First-principles data

Crystal  Symmetry  System  Theory  Remark  Result  measured
ScZr$_{5}$N$_{6}$  C2/m, no. 12  (010) surface, film thickness 4.8 Å  r2SCAN  -  surface energy 3.14 J/m²  -
GaAl2Te3  C2/m  Si substituting for Al (next to 1 Al and 3 Te), 1 in 12  HSE06+D3(BJ)  -  theoretical widest gap near the Fermi level 1.774 eV; theoretical gap between filled and empty levels 0.000 eV  -
TiRu$_{2}$Ni$_{3}$Al$_{4}$  -  (110) film, thickness ≈ 8 Å  PBEsol  -  density of states within about 0.2 eV of the Fermi level 0.631 states/eV per atom  -
ordered FeSi$_{0.25}$Ge$_{0.75}$  Im$\bar{3}$m, no. 229  -  MACE-MPA-0 (machine-learned potential)  -  transverse speed of sound in a polycrystal 3.253 km/s; elastic Debye temperature 483.9 K  -
ScTiAl6  P4/mmm  -  r2SCAN  -  density of states within about 0.4 eV of the Fermi level 0.390 states/eV per atom  -
HfPtS4  C2/m  sheet, 1 layer  HSE06+D3(BJ)  -  electron affinity 4.54 eV  -
EuCdPb  P63mc  (11-20) surface, 5.0 Å film  HSE06  -  magnetic moment 2.33 μB per atom  -
Ti2SiMoC4  P3m1  neutral Ti-on-Mo antisite (site 2 of 2), 48-atom cell  r2SCAN  -  density of states within about 0.4 eV of the Fermi level 0.361 states/eV per atom  -
MgGa$_{2}$Te$_{4}$  R$\bar{3}$m, no. 166  sheet, 2 monolayers  r²SCAN+D3(BJ)  -  ionization energy 4.65 eV  -
Sr$_{2}$Bi$_{2}$O$_{5}$  P2$_{1}$/c, no. 14  -  CAM-B3LYP  -  theoretical widest gap near the Fermi level 6.102 eV; theoretical gap between filled and empty levels 6.102 eV  -
VFePt$_{2}$  P4/mmm, no. 123  neutral vanadium antisite on the Fe site, 32-atom supercell, elemental reference states  PBEsol  doubtful  formation energy -0.26 eV  -
PbSnSe2  R3m  sheet, 4 layers  HSE06  -  theoretical band gap 0.00 eV  -
Sc$_{4}$ZrAg  P4/mmm, no. 123  -  SG4  doubtful: it includes the strain energy of another functional's geometry  formation energy -0.05 eV per atom  -
Ba$_{3}$Sb$_{2}$P  P$\bar{6}$2m, no. 189  neutral P vacancy defect (Vac$_{P}$), 36 atoms/cell  LDA  doubtful: the moment doesn't fit the electron count, so bands are partly filled on this k-mesh  theoretical gap between filled and empty levels 0.000 eV  -
VGe$_{2}$  I4/mmm, no. 139  -  r2SCAN  -  lattice constant a 3.260 Å; lattice constant c 8.175 Å  -
ordered ZrTe$_{0.5}$Se$_{0.5}$  Amm2, no. 38  -  PET-OMat-S (machine-learned potential)  -  transverse speed of sound in a polycrystal 2.804 km/s; elastic Debye temperature 330.1 K  -
Cs2TlSb  P21/m  (010) surface, 7.1 Å film  rSCAN  -  electron affinity 1.85 eV  -
Rb$_{2}$VCl$_{3}$F  Immm, no. 71  (100) surface, film thickness 10.5 Å  PBEsol  not the ground state  magnetic moment 0.43 μB per atom  -
ZrAuGa  P-6m2  (11-20) surface, 4.3 Å film  r²SCAN+SOC  -  work function 4.47 eV  -
ordered Cd$_{0.8}$Zn$_{0.2}$Te  Cm, no. 8  (010) surface, film thickness 9.0 Å  HSE06  -  theoretical smallest direct gap 2.261 eV  Cd0.8Zn0.2Te (alloy, F-43m): optical gap = 1.57 eV (300 K, transmission cut-on energy, optical transmission)
Ge$_{2}$SbPTe$_{6}$  Pm, no. 6  -  r²SCAN+rVV10  -  formation energy 0.03 eV per atom  -
Cs$_{2}$PbSbH  P2$_{1}$/m, no. 11  (010) surface, film thickness 9.3 Å  rMS-RPBEl  -  theoretical band gap 0.23 eV  -
LaYAl$_{2}$  P4/mmm, no. 123  In substituting for Al (In$_{Al}$), 1 out of 16  PET-OMat-S (machine-learned potential)  -  substitution energy -0.18 eV  -
Sc6PAs5  C2/m  -  optPBE-vdW  -  density of states within about 0.4 eV of the Fermi level 0.144 states/eV per atom  -